DFT results

Crystal; Case; Functional; Remark; Result
oxidation reaction between H2SO5(aq) and the silicon-carbon bond of Si(OSiH3)(OH)2-CH3 (cluster representation of a low-permittivity organosilicate); 3 additional explicit water molecules, 1 M preassociated etchant, stepwise oxidation; ωB97M-V/C-PCM//B3LYP-D4; "this method missed its lab check; probably too high, as this functional overestimates saddles with a long O-O bond"; Gibbs energy of the second transition state relative to the separated reactants (C-O forms, Si-C breaks, O-O breaks and 2 H transfers, 25 °C) 158.9 kJ/mol
amorphous GaZnO_x (Ga/Zn = 1/2); "O atom (neighbours Ga at 1.91 Å (which has 4 O), Zn at 2.01 Å (3 O), Zn at 2.01 Å (4 O), Zn at 2.01 Å (4 O); 2.94 Å from the defect) at an O vacancy holding one H (charge +1; as H on metal; the missing O was bonded to 1 Ga and 3 Zn; nearest metals Zn at 1.7 Å, Zn at 2.3 Å, Zn at 2.5 Å, Zn at 2.6 Å and Ga at 3.3 Å)"; LAK ΔSCF on r2SCAN geometries; "not checked against measurements; a learned potential made the glass; includes a lasting rearrangement of the glass; without the cell's charged background, about 0.2 eV higher per unit of positive charge"; O 1s binding energy relative to the average for oxygen in the defect-free film 0.18 eV
Ga substituting for As near the pseudomorphic In0.5Ga0.5As/InP(001) interface; z = 1.0 Å into In0.5Ga0.5As, with z = 0 at interface 1, site surrounded by 1 Ga and 3 In nearest neighbours; HSE06; "one site in one model; not converged with the cell's size; this method missed its lab check"; "ε_vert(0→-1) − E_VBM(In0.5Ga0.5As) 0.72 eV; E_rel (q: 0 → -1, after the vertical transition) 0.25 eV; ε_vert(-1→0) − E_VBM(In0.5Ga0.5As) 0.26 eV; E_rel (q: -1 → 0, after the vertical transition) 0.21 eV; total mass-weighted displacement, 0/-1 3.8 amu^½ Å"
amorphous InZnO_x (In/Zn = 1/3); Zn atom (bonded to 3 O at 1.86 to 1.98 Å), pristine, quenched model 7; r2SCAN with semicore states; "such values missed their lab check; a learned potential made the glass"; ⁶⁷Zn quadrupolar coupling constant C_Q 46.5 MHz
α-quartz SiO2; F(i)-Al(Si), net magnetization 0 μB (q = 0), 1 μB (q = -1); HSE06; the same atoms are lower as another defect; "(-/0) CTL above the VBM 2.41 eV; (-/0) CTL below the CBM 5.41 eV"
Ru at the coherent twin boundary of a Σ3 (111)[1-10] symmetric tilt bicrystal of fcc Ir; replacing Ir, 5.21 solute atoms per nm²; PBEsol+SOC + Landauer transport; "the same calculation in r2SCAN missed its lab check on pure metals' clean boundaries; the solute hardly binds there; the solute's site lies off the boundary plane; may not be converged"; "solute-induced increase in specific grain boundary resistance 0.035 fΩ m²; resistance-area product 0.172 fΩ m²; R̄ 23.8 %; specific Landauer conductance (per unit area) 1.382 ×10¹⁵ S/m²"
Si(001)(2×1)-Cl; "band of the symmetric Si-Cl stretch of Cl bonded to Si (mixed with the Ge-Si stretch of Si bonded to three Cl and Ge; one mode per cell) at the reacting site after the step SiCl2(g) + Cl* → SiCl3* (at a surface Ge atom next to Ge), computational cell 2.4 nm² in area"; PBEsol; the product may have lower forms; mean bond length ⟨r⟩ of the stretching bonds 2.041 Å
p(2×2) asymmetric-dimer reconstruction of clean Ge(100); "surface Ge atom (bonded to 3 Ge, and to Cl of the adsorbate; 0.6 Å below the adsorbate-free surface's top heavy atom; one of 2 alike) beside the adsorbed product of the step TiCl4 → TiCl3* + Cl*, θ = 0.78 nm⁻²"; HSE06 ΔSCF on r2SCAN+rVV10 geometries; "its lab check passed, but had no case like this; a 3p hole stands in for the 3d one; the product may have lower forms"; "Ge 3d5/2 core ionization energy (relative to the vacuum level of the surface with no adsorbate, calibrated using one experimental peak) 34.29 eV; Ge 3d5/2 core-level shift with respect to the substrate line 0.47 eV"
pristine GaN (10-10) facet; "O atom (in HO2; bonded to H and O, and to Ga of the surface; donating an H bond to N) of reacted H2O2 (split into HO2 (on Ga) and H (on N)), θ = 1.01 nm⁻²"; r2SCAN+rVV10; other products may be lower; "r(O-H) 0.98 Å; O–O bond length 1.47 Å; bond length between adsorbate O and surface Ga 2.10 Å; length of the hydrogen bond donated to nitrogen, measured between H and the acceptor 2.29 Å; height relative to the topmost heavy atom of the surface before adsorption 1.6 Å"
amorphous InGaZnO4 of low density (5.53 g/cm³); "O atom (bonded to 1 In, 1 Ga and 1 Zn; to 2 In and 1 Zn without the defect; 3.59 Å from the defect) at an O vacancy holding one H (charge -1; as H on metal; the missing O was bonded to 3 In and 1 Zn; nearest metals Zn at 2.1 Å, In at 2.3 Å, In at 2.5 Å, In at 2.5 Å and In at 2.8 Å)"; HSE06 on r2SCAN geometries; "such values missed their lab check; a learned potential made the glass; it may ionize in a larger cell; metals trap two of the electrons, and in HSE06 such forms are almost never as stable as charge +1"; NQCC C_Q for ¹⁷O 3.69 MHz
splitting of surface-bound CH3CH2I into surface-bound CH2CH2I and one hydrogen adatom on ruthenium (0001) precovered with methylcyclopentadienyl at an areal density of 1.9 nm⁻²; slab area 1.59 × 10⁻¹⁴ cm² per cell; harmonic transition-state theory on r2SCAN+rVV10//rev-vdW-DF2; "the same calculation in rev-vdW-DF2 missed its lab check on clean surfaces' barriers; the saddle is mainly another motion than the bond's breaking; further bonds break past the saddle"; "decadic logarithm of the forward rate coefficient in s⁻¹ at 200 °C 12.8; decadic logarithm of the forward rate coefficient in s⁻¹ at 300 °C 12.8; decadic logarithm of the forward rate coefficient in s⁻¹ at 400 °C 12.8"
clean (10-10) face of InN; "reaction GeH4(g) → GeH3* + H* (dissociative adsorption; GeH3 goes to the In atom and H to the N atom) at two bonded surface atoms (bare In and bare N), slab model with a 1.61 nm² lateral cell"; transition-state theory on rev-vdW-DF2//r2SCAN+rVV10; "r2SCAN+rVV10 missed its lab check on barriers; the saddle may be that of another motion"; "log rate (base 10, s⁻¹ per free site) with the gas at 1 Torr as the initial state, at 400 °C 4.3; log rate (base 10, s⁻¹ per free site) with the gas at 1 Torr as the initial state, at 550 °C 4.1; log rate (base 10, s⁻¹ per free site) with the gas at 1 Torr as the initial state, at 700 °C 4.0; log10 k_int (k_int in s⁻¹, from an intermediate) at 400 °C 3.5; log10 k_int (k_int in s⁻¹, from an intermediate) at 550 °C 5.2; log10 k_int (k_int in s⁻¹, from an intermediate) at 700 °C 6.4"